r2SCAN+rVV10 with HSE06 band edges predicts that substitutional N on the Te site in zinc-blende ZnTe (under the most favourable growth conditions for the dopant, Δμ_N = -1.03 eV and Δμ_Te = -1.07 eV relative to the elemental phases) (remark: not checked against measurements) has an E_form at the VBM (q = -1) of 2.85 eV, an E_form at the VBM (q = -2) of 5.44 eV and a defect formation enthalpy with the Fermi energy at midgap of 1.68 eV.